formula & symmetry & system & method & −ΔE_rxn with H2O(s) [eV per molecule] & mass of H₂O taken up from ice in the first step relative to the material's initial mass [%] \\
\hline
MgV2O4 & No. 141 & species: ice, start: crystal & r2SCAN meta-GGA & 0.13 & 18.9 \\